When a neutral Se vacancy (site 5 of 8) in Cd4HgZn3Se8 [Cm] (32-atom cell) is calculated with r²SCAN, the average displacement of first-nearest-neighbor atoms away from the defect site is -0.054 Å and the largest host-atom relaxation distance is 0.951 Å.
When the neutral point defect V_{Ru} (next to 2 Co, 2 Nb, 4 Ru and 6 Ti) in orthorhombic CoRu₃NbTi₃ [Amm2, no. 38] (calculated in a cell of 32 atoms) is calculated with r²SCAN, the average displacement of first-nearest-neighbor atoms away from the defect site is -0.032 Å and the largest host-atom relaxation distance is 0.093 Å.
We ran r²SCAN on a neutral Ag vacancy in CaYAgIn [F-43m] (32-atom cell) and found that its average displacement of first-nearest-neighbor atoms away from the defect site is -0.003 Å and its largest host-atom relaxation distance is 0.035 Å.
We ran r²SCAN on the neutral point defect Nb_{Zr} (next to 1 C and 5 N) in tetragonal NbZr₅CN₅ [P4/mmm, no. 123] (calculated in a cell of 48 atoms) and found that its average displacement of first-nearest-neighbor atoms away from the defect site is -0.013 Å and its largest host-atom relaxation distance is 0.031 Å.
We ran r²SCAN on a neutral Ge vacancy (site 4 of 4) in Ge4Si [C2/m] (30-atom cell) and found that its average displacement of first-nearest-neighbor atoms away from the defect site is -0.260 Å and its largest host-atom relaxation distance is 0.321 Å.
We ran r²SCAN on the neutral point defect V_{Ge} (next to 2 Ge, 3 Si and 5 W) in monoclinic MoW₄Ge₅Si₅ [Cm, no. 8] (calculated in a cell of 30 atoms) and found that its average displacement of first-nearest-neighbor atoms away from the defect site is -0.056 Å and its largest host-atom relaxation distance is 0.205 Å.
When the neutral point defect V_{S} (site 2 of 5) in monoclinic ZrHf₃S₅Te₃ [Pm, no. 6] (calculated in a cell of 24 atoms) is calculated with r²SCAN+D3(BJ), the average displacement of first-nearest-neighbor atoms away from the defect site is 0.072 Å and the largest host-atom relaxation distance is 0.120 Å.
We ran r²SCAN on the neutral point defect V_{B} in cubic InIr₃B [Pm3̄m, no. 221] (calculated in a cell of 40 atoms) and found that its average displacement of first-nearest-neighbor atoms away from the defect site is -0.068 Å and its largest host-atom relaxation distance is 0.068 Å.
When the neutral point defect Zn_{Sn} (site 3 of 3) in tetragonal Sn₄ZnCu₃Sr₂ [P4̄m2, no. 115] (calculated in a cell of 30 atoms) is calculated with r²SCAN, the average displacement of first-nearest-neighbor atoms away from the defect site is -0.196 Å and the largest host-atom relaxation distance is 0.278 Å.
When the neutral point defect V_{Rb} in rhombohedral AlRbC₂O₆ [R3̄, no. 148] (calculated in a cell of 40 atoms) is calculated with r²SCAN, the average displacement of first-nearest-neighbor atoms away from the defect site is 0.008 Å and the largest host-atom relaxation distance is 0.021 Å.
When the neutral point defect P_{C} (next to 3 Ti and 3 V) in trigonal VTi₃C₂P₂ [P3m1, no. 156] (calculated in a cell of 32 atoms) is calculated with r²SCAN, the average displacement of first-nearest-neighbor atoms away from the defect site is 0.157 Å and the largest host-atom relaxation distance is 0.228 Å.
We ran r²SCAN on the neutral point defect V_{Cu} in rhombohedral CuNiBa₂ [R3m, no. 160] (calculated in a cell of 28 atoms) and found that its average displacement of first-nearest-neighbor atoms away from the defect site is 0.338 Å and its largest host-atom relaxation distance is 0.338 Å.